First-principles data

Task: estimate the r²SCAN result for the (01-12) facet of Os3PtSb12Yb (R-3).
Answer: surface energy 1.13 J/m2